Simulation summary

- trigonal As5 B2 Ga4 Sb1 (P3m1): GGA-PBEsol B0 80 GPa
- triclinic Al1 Cd1 Ga1 Na2 S8 Zn3 (P1): r²SCAN B0 59 GPa
- orthorhombic Al4 Cu1 Pt1 Zr2 (Amm2): PET-MAD-S 1.6 (machine-learned potential) B0 126 GPa
- orthorhombic Ni2 W1 (Immm): HSE B0 279 GPa
- trigonal Hg1 Mg1 Te2 (P3m1): GGA-PBEsol B0 39 GPa
- tetragonal Mo2 Nb2 Ta1 (I4/mmm): PET-OMat-S (machine-learned potential) B0 204 GPa
- tetragonal Sr1 Y3 Zn2 (P4/mmm): GGA-PBEsol B0 39 GPa
- trigonal Mg1 Te6 Zn5 (P-31m): GGA-PBEsol B0 60 GPa
- tetragonal Ag2 I4 S1 (I4/m): GGA-PBEsol B0 13 GPa
- tetragonal Ge2 Ni2 Pt1 Rh1 (P4mm): GGA-PBEsol B0 215 GPa
- rhombohedral B2 Mg1 O6 Si1 (R-3): PET-MAD-S 1.6 (machine-learned potential) B0 170 GPa
- Ni6SiSb (P4/mmm): GGA-PBEsol B0 213 GPa
- hexagonal C1 Zn2 (P63/mmc): SevenNet-0 (machine-learned potential) B0 73 GPa
- cubic Al2 Co1 Cu1 (Fm-3m): GGA-PBEsol B0 161 GPa
- Z phase (TaCrN): MACE-MPA-0 (machine-learned potential) B0 268 GPa
- Ag2CdSiSe2S2 (Pc): PET-OMat-S (machine-learned potential) B0 51 GPa
- TiNi5 (Cmmm): GGA-PBEsol B0 220 GPa
- Sn2PtS4Se2 (C2/m): PET-OMat-S+D3(BJ) (machine-learned potential) B0 43 GPa
- triclinic B1 Mg1 Na1 O3 (P-1): SevenNet-0 (machine-learned potential) B0 60 GPa
- monoclinic Hf1 Nb2 Ta2 (C2/m): GGA-PBEsol B0 170 GPa
- Ag2AlInO4 (C2/m): GGA-PBEsol (remark: doubtful: it relaxed to a cell whose proportions differ from the given one's by over 8%) B0 141 GPa
- trigonal Cs2 F6 In1 Li1 (P-3m1): optB88-vdW B0 32 GPa
- ZrTi2Ag3Zn3In3 (Cmm2): r²SCAN B0 101 GPa
- Ta2TiC3 (I4/mmm): GGA-PBEsol B0 319 GPa